formula	case	functional	remark	result
non-crystalline InGaZnO$_4$	O atom (bonded to 2 In, 1 Ga and 1 Zn; 2.99 Å from the defect) at interstitial H (charge +1; as a hydroxyl; nearest metals Ga at 2.4 Å, Ga at 2.5 Å, Zn at 2.7 Å, Ga at 3.0 Å and Ga at 3.1 Å)	r2SCAN	such values missed their lab check; a learned potential made the glass	¹⁷O quadrupolar coupling constant C_Q -3.44 MHz; EFG tensor asymmetry 0.37
non-crystalline In$_2$O$_3$	O atom (bonded to 4 In at 2.12 to 2.22 Å) (the lower in coupling of 2 such), defect-free, quenched sample 3	r2SCAN with semicore states	such values missed their lab check; a learned potential made the glass	¹⁷O quadrupolar coupling constant C_Q -2.48 MHz
amorphous 1:3:2 indium-gallium-zinc oxide	O atom (bonded to 1 In, 1 Ga and 2 Zn; 3.64 Å from the defect) at interstitial H (charge -1; as H on metal; nearest metals Zn at 1.6 Å, Ga at 1.8 Å, Zn at 2.8 Å, Zn at 2.9 Å and Ga at 2.9 Å)	r2SCAN	such values missed their lab check; a learned potential made the glass; usually not the lowest form at this charge	¹⁷O quadrupolar coupling constant C_Q -3.89 MHz; EFG tensor asymmetry 0.89
amorphous In-Ga-Zn oxide (In:Ga:Zn = 1:1:2)	O atom (bonded to 2 In and 1 Ga; 3.38 Å from the defect) at an O vacancy holding one H (charge +1; as H on metal; the missing O was bonded to 2 In and 2 Zn; nearest metals Zn at 1.9 Å, In at 2.1 Å, In at 2.5 Å, Zn at 3.0 Å and Ga at 3.4 Å)	LAK on r2SCAN geometries	such values missed their lab check; a learned potential made the glass	¹⁷O quadrupolar coupling constant C_Q 3.35 MHz
amorphous 4:2:3 indium-gallium-zinc oxide	O atom (bonded to 1 In, 1 Ga and 2 Zn at 1.89 to 2.20 Å), defect-free, quenched sample 1	r2SCAN	such values missed their lab check; a learned potential made the glass	¹⁷O quadrupolar coupling constant C_Q 3.03 MHz; EFG tensor asymmetry 0.28
amorphous 1:2:1 indium-gallium-zinc oxide	O atom (bonded to 1 In and 2 Ga; 2.78 Å from the defect) at interstitial H (charge +1; as a hydroxyl; nearest metals Zn at 2.3 Å, Ga at 2.5 Å, In at 2.7 Å, Zn at 2.8 Å and Ga at 3.0 Å)	LAK on r2SCAN geometries	such values missed their lab check; a learned potential made the glass; includes a lasting rearrangement of the glass	¹⁷O quadrupolar coupling constant C_Q 4.29 MHz